Simulation summary

DFT-HSE06 run on Hf6SeS5 [P-62m] finished: formation energy from the elements = -1.46 eV per atom